Calculated properties

Within DFT-r2SCAN, Na5LiAl2F12 (space group R3) (remark: without LO-TO splitting) is found to have a top zone-centre optical mode of 681 cm⁻¹.